Calculated properties

| Compound | Space group | Theory | Result |
|---|---|---|---|
| Al5Pd3(10-14) surface | R-3m | r2SCAN | work function 4.27 eV |
| Zn11Fe6Sn6O32 | R32 | r2SCAN+U | mean atomic volume 11.5 Å^3/atom |